Sn substituting for In (next to 2 P and 2 Sb) in In5P2AsSb2 (space group I-4m2) (1 in 25) was studied in DFT-HSE06 (remark: doubtful), where its substitution energy equals 1.21 eV. As substituting for Se in KCuSe (space group P63/mmc) (1 in 8) was studied in DFT-HSE06 (remark: doubtful: it includes the strain energy of another functional's geometry), where its substitution energy equals 1.91 eV. Within DFT-PBEsol, Al at the Si position (AlSi) (next to 3 Co and 6 Zr) in monoclinic Co1 Si1 Zr1 (space group P2_1/m) (1/12 substitution) is found to have a substitution energy of 1.67 eV. Within DFT-HSE06, Nb at the Mo position (NbMo) in tetragonal Mo1 Pd6 Zn1 (space group P4/mmm) (1/4 substitution) is found to have a substitution energy of -2.22 eV. Cd at the Al position (CdAl) in tetragonal Al2 Co3 Nb1 (space group P4/mmm) (1/8 substitution) was studied in DFT-HSE06 (remark: doubtful: it includes the strain energy of another functional's geometry), where its substitution energy equals 3.41 eV. Within PET-MAD-S 1.6 (machine-learned potential), In at the Cu position (InCu) (site 1 of 2) in orthorhombic Cu3 O5 Sr2 (space group Cmmm) (1/12 substitution) is found to have a substitution energy of -0.52 eV. Within DFT-PBEsol, Ir at the Co position (IrCo) (next to 4 Ge, 2 Pd and 6 Ti) in orthorhombic Co1 Ge2 Pd1 Ti2 (space group Amm2) (1/6 substitution) is found to have a substitution energy of -0.33 eV. Within r2SCAN+rVV10, Mn at the Cu position (MnCu) in tetragonal Cu2 Se4 Sn1 Zn1 (space group I-42m) (1/8 substitution) is found to have a substitution energy of -0.52 eV. Ti at the Hf position (TiHf) (14-fold site) in cubic Hf4 O1 (space group Pm-3m) (1/32 substitution) was studied in optB88-vdW (remark: doubtful: it includes the strain energy of another functional's geometry), where its substitution energy equals 0.12 eV. Within SevenNet-0 (machine-learned potential), Au at the Pd position (AuPd) (next to 7 Mg, 6 Pd and 1 Sn) in monoclinic Mg5 Pd6 Sn1 (space group P2/m) (1/12 substitution) (remark: doubtful) is found to have a substitution energy of 0.41 eV. Within DFT-PBEsol, W substituting for Cu in delafossite YCuO2 (space group R-3m) (1 in 13) is found to have a substitution energy of 2.64 eV. Within DFT (LDA), Ti at the Sc position (TiSc) in tetragonal As5 Sc1 Y4 (space group I4/m) (1/4 substitution) (remark: doubtful: it includes the strain energy of another functional's geometry) is found to have a substitution energy of 1.44 eV.